Computed values

* Ir₄P₄Te₃S (R3), -1.5% biaxial strain in the (0001) plane: r²SCAN+D3(BJ) volume per atom 17 Å³/atom
* HfZrPtSe6 (P3m1), -0.5% biaxial strain in the (0001) plane: HSE calculated minimum direct energy gap 1.482 eV
* ScCuOTe (P4/nmm): GGA-PBEsol minimum optical phonon frequency ω_min at the Γ point (imaginary modes negative) 61.68 cm-1
* Hg₆S₂Te₃Se (P1): r²SCAN+D3(BJ)-ATM energy of mixing ΔE_mix (reference states: Hg₃SSe₂ and Hg₃STe₂, both in space group Cc) 2.901 meV/atom
* K₂PBr₅ (I4mm): r²SCAN+D3(BJ) volume per atom 33 Å³/atom
* Be₄SO₇ (F4̄3m): GW (G0W0@HSE06) calculated band gap Eg 4.1 eV
* Ti6Zn2Al3In (I4mm): SevenNet-l3i5 (machine-learned potential) volume per atom 16 Å³/atom
* AsSeCl (P2₁/m): RPA@r²SCAN formation energy per atom -0.4 eV atom⁻¹
* Hf₅Hg (P4/mmm): GGA-PBEsol formation energy per atom -0.1 eV atom⁻¹
* clausthalite (PbSe), +4.5% shear strain between [110] and [001]: HSE mean nearest-neighbor separation 3.086 Å, d_min(Se–first shell) 3.086 Å, first-shell Se bond distance (max.) 3.086 Å
* TaNbMo6 (P4/mmm): GGA-PBEsol volume per atom 16 Å³/atom
* HfPdGe (F4̄3m): LDA minimum optical phonon frequency ω_min at the Γ point (imaginary modes negative) 176.4 cm-1
* BaSr₃Mg₂Sb₂As₂ (Cm): LDA me* 0.33 m₀
* Al₃BP₃As (Pmm2), -0.75% biaxial strain in the (001) plane: mBEEF ΔE vs. the undeformed cell 1.163 meV/atom, average in-plane stress (tensile positive) -1.292 GPa
* Nb2Mn (I4/mmm): HSE calculated band gap Eg 0.0 eV
* ScCo2Sn (Fm-3m): HSE (remark: doubtful) minimum optical phonon frequency ω_min at the Γ point (imaginary modes negative) 154.5 cm-1